DFT results

Q: What does r2SCAN give for substitutional Cu on the Ni site (CuNi) in palladium nickel fluoride PdNiF6 in R-3, no. 148 (sublattice concentration 1/4)?
A: The lattice constant a is 4.903 angstrom, the lattice constant c is 13.52 angstrom, the ⟨d⟩ from the doped site to its 6 NNs is 1.945 angstrom and the atomic volume change ΔΩ/Ω_0 is 0.759 %.

Task: estimate the r2SCAN+rVV10 result for Br substituting for S in Be3ZnS2Se2 in Cmm2 (1 in 8).
Answer: calculated width of the largest electronic gap close to E_F 2.914 eV and calculated energy of the lowest unoccupied state relative to the highest occupied state 0.000 eV

Q: What does r2SCAN+rVV10 give for the neutral Au vacancy (VAu) (11-fold site) in Ni2AuIn2 intermetallic in P3m1, no. 156 (30-atom cell, μ_i = μ_i(pure element))?
A: The energy of formation is 1.84 eV.

Task: estimate the LDA result for MgCd2STe2 in P3m1, no. 156 (remark: doubtful: it includes the strain energy of another functional's geometry).
Answer: formation energy per atom -0.55 eV atom⁻¹

Task: estimate the PBEsol result for the (110) surface of Y2PdGe in P21/m (10.0 Å film).
Answer: electron work function 4.33 eV

Task: estimate the r2SCAN result for substitutional Si on the Al site (SiAl) (site 1 of 3) in gallium aluminum antimonide GaAl2Sb3 in P2, no. 3 (sublattice concentration 1/8).
Answer: lattice constant a 6.199 angstrom, unit-cell edge length b 6.195 angstrom, lattice constant c 9.672 angstrom, ⟨d⟩ from the doped site to its 4 NNs 2.644 angstrom and atomic volume change ΔΩ/Ω_0 0.227 %

Q: What does r2SCAN+SOC give for the neutral Sb vacancy (VSb) in hafnium zirconium cobalt antimonide Hf3Zr3CoSb2 in P-62m, no. 189 (27-atom cell, μ_i = μ_i(pure element)) (remark: doubtful: it includes the strain energy of another functional's geometry)?
A: The energy of formation is 4.41 eV.

Q: What does HSE12 give for FeAl6 intermetallic in Cmcm, no. 63?
A: The mean density of states in a window of roughly ±0.4 eV centred on E_F is 0.226 states/eV per atom.

Task: estimate the MACE-MPA-0 (machine-learned potential) result for a (100)-oriented surface of barium iridium germanide BaIrGe in P4/nmm, no. 129 (film thickness 6.3 Å).
Answer: surface energy 0.65 J/m^2

Q: What does SevenNet-l3i5 (machine-learned potential) give for palladium silicide in P4/nmm, no. 129?
A: The lowest optical phonon frequency at Γ (imaginary shown as negative) is 66.75 cm-1.

Task: estimate the vdW-DF result for substitutional Mn on the Si site (MnSi) in ditantalum silicide in I4/mcm, no. 140 (sublattice concentration 1/8) (remark: doubtful: it includes the strain energy of another functional's geometry).
Answer: substitutional energy 0.44 eV

Task: estimate the PBEsol result for substitutional Fe on the Ir site (FeIr) (5-fold site) in iridium germanide Ir5Ge7 in I4mm, no. 107 (sublattice concentration 1/15).
Answer: mean density of states in a window of roughly ±0.4 eV centred on E_F 0.416 states/eV per atom

Q: What does r2SCAN give for a (010) film of V3W3Cr2 (about 8 Å thick ({110} on the underlying tetragonal axes), with Mo for the outermost V)?
A: The electron work function is 4.82 eV.

Task: estimate the PBEsol result for CaBiTe2Br in C2/m.
Answer: calculated bandgap energy 1.23 eV

Task: estimate the GFN1-xTB (tight binding) result for Al3BAsP3 in Cm, no. 8.
Answer: bulk modulus B_0 83 GPa

Q: What does r2SCAN give for substitutional N on the C site (NC) (next to 6 Ti) in titanium molybdenum carbide Ti2Mo2C3 in R-3m, no. 166 (sublattice concentration 1/12)?
A: The lattice constant a is 3.006 angstrom, the lattice constant c is 29.51 angstrom, the ⟨d⟩ from the doped site to its 6 NNs is 2.145 angstrom and the atomic volume change ΔΩ/Ω_0 is -0.559 %.